Compound & Space group & Functional & Result \\
\hline
K$_2$H$_2$S & No. 139 & GGA-PBEsol & C13 10.50 GPa; C33 36.58 GPa; C44 4.88 GPa; Hill-averaged Poisson ratio 0.310; longitudinal sound velocity v$_l$ (polycrystalline) 4.206 km s⁻¹; polycrystalline transverse sound velocity 2.207 km s⁻¹ \\
InGa3Al2N6 & P3m1 & GGA-PBEsol & C13 95.73 GPa; C33 364.1 GPa; C44 78.40 GPa; Hill-averaged Poisson ratio 0.276; empirically estimated Vickers hardness 14.35 GPa; longitudinal sound velocity v$_l$ (polycrystalline) 7.496 km s⁻¹ \\